Computed values

Task: estimate the RPBE result for H at the Σ7(321)[-111] symmetric tilt GB in fcc Cu (1.05 solute atoms per nm²) (remark: the same calculation in r2SCAN missed its lab check).
Answer: ΔE_seg of the lowest-energy segregation site vs. the most stable bulk Cu site (negative = favourable) -0.12 eV